Simulation summary

AlSb (F-43m) with Se on 1.56% of the Sb sites (2.7×10²⁰ cm⁻³), periodic array of neutral dopants, at the undoped r2SCAN+rVV10 lattice, no spin-orbit coupling / TASK on r2SCAN geometries (remark: not checked against measurements) / calculated band gap of the undoped host 2.083 eV
Pmc2₁ MgZnO2 with an Hf-for-Zn substitution level of 3.12% (6.6×10²⁰ cm⁻³), ordered alloy, neutral dopants in a periodic supercell, undoped r2SCAN lattice parameters, without SOC / TASK on r2SCAN geometries (remark: not checked against measurements) / calculated band gap of the undoped host 3.782 eV / calculated gap between the doped cell's filled and empty bands (at the sampled k-points) 0.659 eV
In2O3:As (Ia-3, [As] = 9.5×10²⁰ cm⁻³, 3.12% of In sites), periodic supercell, dopant charge state q = 0, site next to 6 O, undoped r2SCAN cell parameters, site point group 1, SOC not included / HSE06 on r2SCAN geometries (remark: not checked against measurements) / calculated band gap of the undoped host 2.587 eV
Sn-substituted GaN (P63mc, N-site dopant fraction 2.78%, dopant concentration 1.2×10²¹ cm⁻³), periodically doped with neutral impurities, r2SCAN cell parameters from before doping, excluding SOC / DFT (r2SCAN) (remark: not checked against measurements) / calculated band gap of the undoped host 2.327 eV
Zn2SnO4 (P4122) with 12.5% Ga substitution for Zn (3.1×10²¹ cm⁻³), periodic supercell, dopant charge state q = 0, site next to 6 O, undoped r2SCAN cell parameters, site point group 2, SOC not included / HSE06 on r2SCAN geometries (remark: not checked against measurements) / calculated band gap of the undoped host 3.228 eV
Cl:CdS in the wurtzite (P6₃mc) phase at [Cl] = 1.2×10²¹ cm⁻³ (6.25% of the S sites), ordered neutral dopants, r2SCAN+rVV10 lattice parameters of the pristine host, spin-orbit coupling neglected / LAK on r2SCAN geometries (remark: not checked against measurements) / calculated band gap of the undoped host 2.002 eV